DFT results

Si(100)-(2×1), with one NH2 and one H on each dimer, and every NH2 on the same side of the row, band of the antisymmetric Mo-O stretch of O bonded to Mo (one mode per cell) at the reacting site after the step N-H* + MoO2Cl2 → N-MoO2Cl* + HCl, 1.2 nm² cell / DFT (PBEsol) (remark: not checked against measurements; the product may have lower forms) / infrared intensity (per cell, field normal to the surface): 29 km/mol